Simulation summary

Q: What does HSE06 give for monoclinic V3TaZn6O16 (space group Cm)?
A: The mean separation ⟨d⟩ between vanadium and its 4 closest neighbors is 1.711 Å and the mean separation ⟨d⟩ between tantalum and its 4 closest neighbors is 1.854 Å.